Computed values

Sr<sub>2</sub>PtAg<sub>2</sub> [Cmcm]; DFT (r2SCAN); ρ × λ (worst axis): 30.2 ×10⁻¹⁶ Ω m²
LaPdAuSi2 [I-4m2]; DFT (r2SCAN); calculated E<sub>gap</sub> with SO coupling: 0.00 eV
C<sub>7</sub>H<sub>7</sub>ClO<sub>4</sub> [P-1]; r²SCAN+rVV10; 44 component of the elastic stiffness tensor in Voigt notation: 9.3 GPa; 55 component of the elastic stiffness tensor in Voigt notation: 8.5 GPa; 66 component of the elastic stiffness tensor in Voigt notation: 8.0 GPa; 14 component of the elastic stiffness tensor in Voigt notation: 2.5 GPa; 15 component of the elastic stiffness tensor in Voigt notation: 1.3 GPa; 16 component of the elastic stiffness tensor in Voigt notation: 0.9 GPa
Nb<sub>2</sub>Pt<sub>9</sub>Cu [P4/mmm]; DFT (r2SCAN); cell volume per atom: 15.3 Å3/atom
BiInV2O8 [P-3m1]; DFT (r2SCAN); cell volume per atom: 15.1 Å3/atom
Ca3CuZn [C2/m]; DFT (r2SCAN); Ca 3d projected DOS at the Fermi level (states/eV per Ca atom): 0.64; Cu 3d projected DOS at the Fermi level (states/eV per Cu atom): 0.058; Zn 3d projected DOS at the Fermi level (states/eV per Zn atom): 0.007
Sc<sub>6</sub>Ru<sub>5</sub>Pd [Immm]; DFT (r2SCAN); ΔE<sub>f</sub>: -0.67 eV atom⁻¹
Rb<sub>2</sub>Mo<sub>3</sub>O<sub>10</sub> [C2/c]; DFT (r2SCAN); energy offset between the first and second valence bands: 0.00 eV
Rb<sub>2</sub>ScGaBr<sub>6</sub> [R-3]; r²SCAN+rVV10; Bader volume averaged over Rb sites: 30.7 Å^3; Bader volume averaged over Sc sites: 10.3 Å^3; Bader volume averaged over Ga sites: 22.1 Å^3; Bader volume averaged over Br sites: 40.2 Å^3
KRuBr6 [F-43m]; r²SCAN+rVV10; average net Bader charge per K atom: 0.88 e; average net Bader charge per Ru atom: 1.21 e; average net Bader charge per Br atom: -0.35 e
AsCs2LiS4 [No. 36]; r²SCAN+rVV10; cell volume per atom: 29.5 Å3/atom
CrPdPt3 [C2/m]; DFT (r2SCAN); ρ × λ (worst axis): 20.0 ×10⁻¹⁶ Ω m²
Mg5ZrZn6 [Cmmm]; DFT (r2SCAN); R(450 nm): 65 %; R(550 nm): 66 %; R(633 nm): 68 %; R(650 nm): 68 %
RbYbI<sub>3</sub> [Pnma]; r²SCAN+rVV10 shifted to the HSE06 gap; E<sub>onset</sub> (direct absorption, α = 1/μm): 3.18 eV; calculated energy difference ΔE (absorption onset minus band gap): 0.04 eV; E<sub>onset</sub> (direct absorption, α = 10/μm): 3.83 eV; absorption coefficient at 589 nm from direct transitions: 0.00 per μm; ideal solar cell efficiency η (thickness L = 0.5 μm, direct absorption): 2.9 %
KAcRhO<sub>3</sub> [C2/m]; DFT (r2SCAN); abs(m<sub>spin</sub>) on Rh (SOC): 0.56 μ_B
Sc<sub>6</sub>CrSb<sub>2</sub> [P-62m]; DFT (r2SCAN); ratio of absorption cross-section to particle volume for a small sphere suspended in water at wavelengths of 400 to 700 nm: 15 μm²/μm³; ratio of absorption cross-section to particle volume for a small sphere suspended in water at wavelengths of 700 to 1350 nm: 5.7 μm²/μm³